With r2SCAN+SOC, we obtain for a neutral As vacancy in In4N2AsSb in Pmm2 (32-atom cell) an average DOS within approximately ±0.4 eV of the Fermi level of 0.155 states/eV per atom.

Measurements on Ga (Cmce) find a work function of 4.32 eV (polycrystal, photoelectric effect). With GGA-PBEsol, we obtain for the (110) surface of Ga in Cmcm (7.9 Å film) (remark: doubtful) a vacuum work function of 3.91 eV.

With MS1, we obtain for an ultrathin sheet of nickel diselenide an ionisation energy of 5.02 eV.

Calculations on Sc₄Ir₂Rh(0001) surface in R3̄m (d_slab = 7.3 Å) with optB88-vdW yield an average DOS within approximately ±0.2 eV of the Fermi level of 0.577 states/eV per atom.

With r²SCAN, we obtain for HNiOCl in P63mc a formation energy per atom of -1.09 eV/atom.

With MS-B86bl, we obtain for Zn incorporated on the Mg sublattice in Ca₂Mg₃Pd in R3̄m (Zn doping level: 16.7%) an average DOS within approximately ±0.4 eV of the Fermi level of 0.589 states/eV per atom.

With r2SCAN+rVV10, we obtain for La₂NiAgZn(001) surface in P2₁/m (d_slab = 20.7 Å) a surface energy σ of 0.92 J/m².

With HSE06, we obtain for a neutral Si vacancy (site 2 of 3) in a sheet of SiAs (36-atom cell) an EA of 4.59 eV.

With PET-OMAD-S (machine-learned potential), we obtain for Sb incorporated on the Ge sublattice (site 2 of 3) in Ti₃Nb₃Ge₄ in C2 (1/12 substitution) a ΔE_sub of 1.24 eV.

With LDA, we obtain for a neutral Cl vacancy in a sheet of CaOCl (24-atom supercell) (remark: doubtful) a vacuum work function of 6.58 eV.

With N12, we obtain for Ti₃AgTe₆(112̄0) surface in R3̄ (d_slab = 13.1 Å) a vacuum work function of 4.71 eV.

With PBEsol+DMFT, we obtain for MnNi5 in Cmmm a maximum dynamically screened moment of a d shell in the paramagnetic state of 3.485 Bohr magnetons and a maximum short-time (τ = 0) d-shell moment of 3.656 Bohr magnetons.